Ti3VO8 in Cmmm, -2.4% biaxial strain in the (100) plane by MACE-MPA-0 (machine-learned potential) → V/N 10.2 Å³/atom